DFT results

GGA-PBEsol gives monoclinic AlGa2In3P6 [Pm] a me* of 0.10 m_0.

r²SCAN predicts that Cd3Zn5S6Se2 [P3m1] has a me* of 0.17 m_0.

r²SCAN+D3(BJ) gives monoclinic C26H16O2 [P21/c] a me* of 1.36 m_0.

BEEF-vdW gives Al7P6Sb [Cm] (remark: doubtful) a me* of 0.35 m_0.

HISS+SOC gives Li4YSc3Te8 [C2/m] a me* of 0.40 m_0.

r²SCAN predicts that rhombohedral Ti2YLiO6 [R3] (uniaxial [11-20] strain of +1%) (remark: doubtful) has a me* of 1.93 m_0.

SCAN gives CsAsF4 [C2] a me* of 1.38 m_0.

r²SCAN gives triclinic PbSnCs2Se6 [P1] ((001) biaxial strain, ε = -1%) a me* of 0.60 m_0.

GGA-PBEsol gives cubic MgO [Pm-3m] (at p = 16 GPa) a me* of 0.32 m_0.

r²SCAN predicts that tetragonal Ta2O5 [I4/mmm] has a me* of 0.54 m_0.

WC gives trigonal NbSn2Al3Ca3O14 [P321] a me* of 0.52 m_0.

HSE predicts that hexagonal SiO2 [P6322] (uniaxial [1-100] strain of -1%) has a me* of 0.57 m_0. As measured, SiO2 (amorphous) has an electron mass of 0.5 m_e (film, tunnelling effective mass, thermally grown thin oxide, Fowler-Nordheim tunnelling).

DFT-LDA gives tetragonal In2Ca3O5Se [P4/mmm] a me* of 0.20 m_0.

SCAN predicts that AgYS2 [R3m] has a me* of 0.60 m_0.

HSE06+D3(BJ) gives monoclinic C4H6 [C2/m] ((001) biaxial strain, ε = -1.5%) a me* of 0.65 m_0.

rVV10 predicts that orthorhombic C2N2S2Se [Pnma] has a me* of 0.75 m_0.

r²SCAN gives rhombohedral TaLaMg2O6 [R-3] (uniaxial [11-20] strain of +2%) a me* of 1.13 m_0.

HSE06+D3(BJ) predicts that monoclinic C6H6N2OSe2 [P21] (constrained to the C6H6N2OS2 lattice) (remark: doubtful) has a me* of 5.01 m_0.

r²SCAN gives MgCd7SeTe7 [Pmm2] a me* of 0.11 m_0.

MGGAC gives hexagonal NbNaTe2 [P-6m2] a me* of 0.50 m_0.

r²SCAN predicts that rhombohedral ScCsSSe [R3m] has a me* of 0.55 m_0.

GGA-PBEsol gives rhombohedral HgNa4P2 [R-3m] (uniaxial [0001] strain of +0.75%) a me* of 0.22 m_0.

SCAN predicts that rhombohedral Ge4SSeTe2 [R3m] (30% unlike-species pairs, R3m ordering) has a me* of 0.30 m_0.

PBEsol+D3(BJ) gives trigonal Ga3Se2S [P3m1] (remark: doubtful) a me* of 0.14 m_0.

HSE gives orthorhombic ZnMg2Se2Te [Cmc21] a me* of 0.17 m_0.

DFT-LDA gives rhombohedral ZnPb3STe3 [R3m] a me* of 0.46 m_0.

r²SCAN predicts that monoclinic Nb3LiO8 [P21/c] (remark: doubtful: two programs disagree under PBEsol) has a me* of 2.35 m_0.

GGA-PBEsol gives rhombohedral Li2GeF6 [R3] a me* of 0.89 m_0.

r²SCAN gives wurtzite ZnTe [P63mc] (uniaxial [11-20] strain of +2%) a me* of 0.11 m_0. When unstrained ZnTe (F-43m) is measured, the electron mass is 0.124 m_e.

GGA-PBEsol gives tetragonal ZnHgMg2S4 [I-42m] (+2.25% shear, axes [100] and [001]) a me* of 0.19 m_0.

DFT-LDA predicts that monoclinic ordered WSe0.25Te1.75 [Pm] (under uniaxial strain of +2.4% in the [100] direction, other dimensions fixed) has a me* of 0.50 m_0.

rev-vdW-DF2 predicts that triclinic Mo2O2ICl7 [P1] (at p = 1 GPa) has a me* of 1.21 m_0.